Crystal  System  Theory  Remark  Mean static electronic polarisability [Å³]
gaseous GaCl(NH2)  name: amidochlorogallium  ωB97M-V without VV10//ωB97X-D3(BJ)  not checked against measurements  8.48
gaseous ZnI2  name: zinc diiodide  ωB97M-V without VV10//ωB97X-D3(BJ)  not checked against measurements  14.5
gaseous ReO3(OH)  name: hydroxotrioxorhenium  ωB97M-V without VV10//ωB97X-D3(BJ)  not checked against measurements  7.39
gaseous SiF2(OEt)  name: ethoxodifluorosilicon  ωB97M-V without VV10//ωB97X-D3(BJ)  not checked against measurements  8.45